First-principles data

[vdW-DF-C09] PdIrGe (Pm, #6): formation energy per atom = -0.20 eV per atom
[PBE+D3(BJ)] TiBr3 (R-3): formation energy per atom = -1.44 eV per atom [experiment: formation enthalpy -551.9 kJ/mol (trigonal, 298 K)]
[DFT (LDA)] Zr2Co6Cu6P7 (Pm, #6) (remark: doubtful: it includes the strain energy of another functional's geometry): formation energy per atom = -0.53 eV per atom
[MACE-MPA-0 (machine-learned potential)] MoSeTe (Pmn21, #31) (remark: doubtful: it includes the strain energy of another functional's geometry): formation energy per atom = -0.39 eV per atom
[PW91] In2CrO6 (P-31m, #162) (remark: doubtful: it includes the strain energy of another functional's geometry): formation energy per atom = -1.31 eV per atom
[r2SCAN+rVV10] Li2SeO4 (P21/c, #14) (remark: doubtful: it includes the strain energy of another functional's geometry): formation energy per atom = -1.63 eV per atom [experiment: Li2SeO4 (R-3): formation enthalpy -1127.7 kJ/mol (single crystal, 298.15 K, solution calorimetry)]
[DFT-PBE] Ti3CoPd2Ge3 (Amm2, #38): formation energy per atom = -0.64 eV per atom
[PET-OMat-S+D3(BJ) (machine-learned potential)] PbSiN2 (P3m1, #156): formation energy per atom = -0.23 eV per atom
[DFT (LDA)] NaAsF6 (Fm-3m, #225) (remark: doubtful: it includes the strain energy of another functional's geometry): formation energy per atom = -2.55 eV per atom
[DFT-PBEsol] TaSiC2 (P63mc, #186): formation energy per atom = 0.10 eV per atom
[DFT-r2SCAN] AgCuSn (I4/mmm, #139) (remark: doubtful: it includes the strain energy of another functional's geometry): formation energy per atom = 0.10 eV per atom
[DFT (LDA)] InGaSe2 (P63mc, #186), 2D slab, 1 ML: formation energy per atom = -0.47 eV per atom
[DFT-PBEsol] Ti2TaMo3 (Cmmm, #65): formation energy per atom = -0.09 eV per atom
[AM05] AgAuPdSn (Pmn21, #31) (remark: doubtful: it includes the strain energy of another functional's geometry): formation energy per atom = -0.22 eV per atom
[DFT-PBEsol] YMn6Sn3SiGe2 (P-6m2, #187) (remark: doubtful: it includes the strain energy of another functional's geometry): formation energy per atom = -0.28 eV per atom
[SevenNet-l3i5 (machine-learned potential)] Na3PN2O6 (Imm2): formation energy per atom = -1.17 eV per atom